Calculated properties

r2SCAN meta-GGA run on ZrPd12Al3 [P4/mmm] finished: ΔEf = -0.68 eV/atom
r2SCAN+U run on orthorhombic K2CuCdF6 [Cmmm, no. 65] finished: ΔEf = -2.54 eV/atom